Simulation summary

Compound, Space group, Functional, Result
C₁₃H₁₇NO₃, No. 2, r²SCAN+rVV10, average C Bader charge 0.22 e; average H Bader charge 0.11 e; average O Bader charge -1.22 e; average N Bader charge -1.17 e
HfIrCu4, F-43m, r²SCAN, average Hf Bader charge 1.78 e; average Ir Bader charge -1.14 e; average Cu Bader charge -0.16 e
Ba₃Mg₂P₄, No. 12, r²SCAN+rVV10, average Ba Bader charge 1.32 e; average Mg Bader charge 1.58 e; average P Bader charge -1.78 e
Y₂In₃Sn₃, No. 47, r²SCAN, average Y Bader charge 1.52 e; average In Bader charge -0.35 e; average Sn Bader charge -0.66 e
Ca₂YZrAs₄, No. 10, r²SCAN, average Ca Bader charge 1.43 e; average Y Bader charge 1.80 e; average Zr Bader charge 1.84 e; average As Bader charge -1.62 e
K₂CeUS₄, No. 10, r²SCAN+rVV10, average K Bader charge 0.80 e; average Ce Bader charge 1.84 e; average U Bader charge 1.95 e; average S Bader charge -1.35 e
PdAs4, P21/c, r²SCAN, average Pd Bader charge -0.08 e; average As Bader charge 0.02 e
NaScPo₂, No. 166, r²SCAN+rVV10, average Na Bader charge 0.84 e; average Sc Bader charge 1.65 e; average Po Bader charge -1.25 e
PtGeSi, No. 14, r²SCAN, average Pt Bader charge -1.40 e; average Ge Bader charge 0.37 e; average Si Bader charge 1.03 e
CsGaTiO4, Cm, r²SCAN, average Cs Bader charge 0.89 e; average Ga Bader charge 1.96 e; average Ti Bader charge 2.25 e; average O Bader charge -1.27 e
YRh₂Al₂, No. 129, r²SCAN, average Y Bader charge 1.81 e; average Rh Bader charge -2.59 e; average Al Bader charge 1.68 e
Ca₂AgAu, No. 38, r²SCAN, average Ca Bader charge 1.38 e; average Ag Bader charge -1.19 e; average Au Bader charge -1.57 e
Pd₁₅P₂, No. 148, r²SCAN, average Pd Bader charge -0.06 e; average P Bader charge 0.43 e
Ca₇Mg₃, No. 12, r²SCAN, average Ca Bader charge 1.08 e; average Mg Bader charge -2.29 e
C₂H₉CoNO₇P₂, No. 2, r²SCAN+U+rVV10, average N Bader charge -1.23 e; average H Bader charge 0.39 e; average Co Bader charge 1.50 e; average C Bader charge -0.37 e; average P Bader charge 3.64 e; average O Bader charge -1.47 e
SbAsSe₃, No. 11, r²SCAN+rVV10, average Sb Bader charge 0.96 e; average As Bader charge 0.61 e; average Se Bader charge -0.52 e